Computed values

Formula & System & Functional & Remark & ΔH_r at 298 K [eV] \\
\hline
reaction Ir(MeCp)(chd)(g) + 12 NH3(g) → Ir(s) + 12 HCN(g) + 39/2 H2(g) & chd: 1,3-cyclohexadiene & ωB97M-V with measured sublimation enthalpies & this method missed its lab check & 21.46 \\
reaction Rh(C2H4)2Cp(g) + 15/2 H2(g) → Rh(s) + 2 C2H4(g) + 5 CH4(g) & - & ωB97M(2) with measured sublimation enthalpies & the same calculation in ωB97M-V missed its lab check & -5.05 \\